wurtzite GaN (space group P63mc), Ca on Ga's site next to Si on Ga's site, charge 0, C1 symmetry, local vibrational mode: the 7th highest of 9, in a phonon gap by r2SCAN -> fraction of the mode's kinetic energy on one N atom 1.78 Å from the defect Si atom 0.03, tilt of the defect Si atom's oscillation direction away from the c-axis 73 degrees
reaction Co(Me-amd)2* → Co(Me-amd)* + Me-amd* on Co/Si-terminated CoSi2(110), Me-amd: N,N'-dimethylacetamidinate by harmonic transition-state theory on RPBE//rev-vdW-DF2 (remark: DFT didn't follow the whole path) -> decadic logarithm of the forward rate coefficient in s⁻¹ at 200 °C 5.7, decadic logarithm of the forward rate coefficient in s⁻¹ at 300 °C 6.8, decadic logarithm of the forward rate coefficient in s⁻¹ at 400 °C 7.7, base-10 logarithm of the per-site reverse rate constant in s⁻¹ at 300 °C and unit coverages -22.1, log₁₀ of the surface reaction probability per collision from the gas phase at 300 °C -14.1
unmodified NiAl (110) surface, ordered monolayer of the carboxylic acid C12H25NO2 (R-COOH → RCOO* + ½ H2, R = 11-aminoundecyl), coverage 3.46 molecules nm⁻², 2 per surface cell by rev-vdW-DF2 (remark: not checked against measurements) -> ΔE_rxn per molecule (vs uncoated surface + gas, negative if favourable) -2.39 eV, areal reaction energy ΔE/A (uncoated surface and gas as reference, ΔE < 0 favorable) -8.3 eV/nm², substrate workfunction (WF) before SAM deposition 4.89 eV
amorphous Ga-Zn mixed oxide with a molar Ga-to-Zn ratio of 5:1, Ga atom (bonded to 4 O; 3.80 Å from the defect) at an O vacancy holding one H (charge +1; as H on metal; the missing O was bonded to 3 Ga; nearest metals Ga at 1.6 Å, Ga at 1.9 Å, Ga at 3.0 Å, Ga at 3.2 Å and Ga at 3.6 Å) by LAK on r2SCAN geometries (remark: such values missed their lab check; a learned potential made the glass; includes a lasting rearrangement of the glass) -> ⁷¹Ga NMR quadrupolar coupling parameter C_Q -17.6 MHz
reaction NiCp2* → Ni(cyclo[CCHCHCHCH])(Cp)* + H* on Ni/Si-terminated NiSi(111) precovered with 7.8 Ni per nm², 1.54 nm² surface supercell by harmonic transition-state theory on r2SCAN+rVV10//rev-vdW-DF2 (remark: the same calculation in rev-vdW-DF2 missed its lab check on clean surfaces' barriers; the barrier may be far too high, as the path may not begin at the reactant's lowest pose; may be too fast, as any rise to the separated fragments isn't counted) -> log₁₀ of the surface reaction probability per collision from the gas phase at 300 °C 0.0
the reaction Ru(Me-amd)2(CO)2* → Ru(Me-amd)(CO)2* + Me-amd* on Ru(0001) precovered with 12.6 Si per nm², 1.59 nm² cell, Me-amd: N,N'-dimethylacetamidinate by r2SCAN+rVV10//rev-vdW-DF2 (remark: the same calculation in rev-vdW-DF2 missed its lab check on clean surfaces' barriers; the layer has a lower arrangement that the search missed; the surface itself rearranges; the search may have missed a lower arrangement of the layer; the path may rise further; only an estimate, as no saddle converged) -> transition-state energy relative to the gas-phase reactant -1.00 eV
ZnTe (space group F-43m), Ni on Zn's site, in its lowest form at each charge by r2SCAN (remark: not checked against measurements) -> lowest principal elastic dipole moment at charge -1 and EF = Ev (positive sign: defect expands the lattice) -4.7 eV, middle eigenvalue of the elastic dipole tensor, charge state -1, EF at the valence band maximum (positive for lattice expansion) -2.3 eV, largest eigenvalue of the defect force-dipole tensor at charge -1, with the Fermi level at the valence band edge (positive when the defect expands the lattice) -2.3 eV
Ge(111)–GeO2 interface, O atom (bonded to 2 Ge at 1.73 to 1.79 Å with an angle of 136°; 3.6 Å from the defect's centre; 0.5 Å into the amorphous GeO2 from the interface) at a Ge dangling bond (backed by three Ge) (charge 0; spin moment 1 μB; 1.0 Å into the Ge from the interface) in a stack by r2SCAN ΔSCF on HSE06 geometries (remark: atoms' shifts narrowly missed their lab check; one small model of the interface; the mean of any spin-split line) -> O 1s BE shift vs. the same atom without the defect -0.01 eV
amorphous In-Zn mixed oxide with a molar In-to-Zn ratio of 2:1, Zn atom (bonded to 4 O; to 5 O without the defect; 2.73 Å from the defect) at an O vacancy (charge +2; the missing O was bonded to 3 In and 1 Zn; nearest metals In at 2.3 Å, In at 2.3 Å, In at 2.6 Å, Zn at 2.7 Å and In at 3.3 Å) by LAK on r2SCAN geometries (remark: such values missed their lab check; a learned potential made the glass; includes a lasting rearrangement of the glass) -> electric quadrupole interaction constant C_Q(⁶⁷Zn) 30.8 MHz
hexagonal TiB2 (titanium diboride) (space group No. 191), cleavage on the (11-20) plane, AlB2 structure, interlayer spacing of 1.51 Å at the cut, mixed Ti/B termination on both faces by r2SCAN -> cohesive stress at a rigid separation of 0.15 Å 37.9 GPa, cohesive stress at a rigid separation of 0.3 Å 58.4 GPa, cohesive stress at a rigid separation of 0.45 Å 67.2 GPa, cohesive stress at a rigid separation of 0.55 Å 68.6 GPa, cohesive stress at a rigid separation of 0.6 Å 68.3 GPa, cohesive stress at a rigid separation of 0.8 Å 62.9 GPa
AlAs (110) surface, otherwise clean, reaction H2(g) + CH3* → H* + CH4(g) (exchange with a surface group; the molecule's H atom bonds to the surface group's C atom, and the rest of the molecule stays on the surface) at a surface Al atom, with an H-terminated As neighbour, 1.36 nm² supercell by HSE06-D3(BJ)//r2SCAN+rVV10 (remark: not checked against measurements) -> barrier height referenced to the adsorbed state 1.18 eV, apparent barrier referenced to separated reactants 1.02 eV, Ea,rev (from adsorbed products) 1.17 eV, overall activation energy, largest rise from any state to a later one, with desorption included 1.18 eV
cubic diamond (carbon), (Si_C–H_i) defect complex, net magnetization 1 μB (q = 0), 0 μB (q = -1), metastable geometry for q = 0 by r2SCAN (remark: the pair isn't bound at some charges; such energies were too low in their lab check) -> vertical transition energy for radiative electron capture, initial charge state 0 1.27 eV, vertical photoionisation energy for electron release from charge state -1 1.97 eV, photon energy of vertical emission on hole capture at charge -1, if radiative 2.38 eV, vertical photoionisation energy for hole release from charge state 0 3.09 eV
oxygen monovacancy in the near-interface region of nitrogen-incorporated SiO2 on the 4H-SiC polar faces, 2.3 Å into the amorphous SiO2 from interface 1, the Si face, (0001), of 4H-SiC against nitrided SiO2, total charge 0, reaction: among the atoms of Si-Si + HF, a step that breaks Si-Si and F-H and forms Si-H, Si-H and Si-F by HSE06 (remark: one path at one site in one model; a more direct path may be much lower; not checked against measurements) -> Ea,fwd 1.55 eV, backward barrier 1.35 eV
Ir (space group Fm-3m), cleavage through a sheet of interstitial N in the (111) plane, 3.91 N per nm² or 1 per 4 primitive cells of the plane, neutral cell, cut between atomic planes 2.22 Å apart by PBEsol on rescaled r2SCAN geometries (remark: not checked against measurements) -> change in rigid work of separation per N atom relative to the pure crystal -2.02 eV, σ_max of the rigid traction–separation curve (estimated at the r²SCAN peak position) 39.9 GPa, peak traction change Δσ_max/σ_max,0 relative to the pure crystal (estimated at the r²SCAN peak opening) -10.9 %
gaseous NbCl4(NEtMe)⁻, doublet, anion of: tetrachloro(ethylmethylamido)niobium by ωB97X-D3(BJ) -> largest ∠Cl–Nb–N 107 degrees
m-hafnium dioxide, (C_O–La_Hf) defect complex, charge 0, spin 1/2, on the O site with 4 Hf at a mean 2.20 Å, about C1 symmetry, nucleus: O with 4 Hf at 2.12 to 2.35 Å, 2.6 Å from the atom with the most spin by HSE06 -> smallest-magnitude principal value of the ¹⁷O hyperfine tensor -8.17 MHz, ¹⁷O A-tensor eigenvalue of intermediate magnitude -8.32 MHz, largest-magnitude principal value of the ¹⁷O hyperfine tensor -21.7 MHz, core-polarisation term of the isotropic ¹⁷O HFCC 3.34 MHz